Crystal, Space group, Theory, Average bond length from Y to its 16 closest atoms [Å]
Mg2LaYZn4In2, "C222, no. 21", r2SCAN meta-GGA, 3.445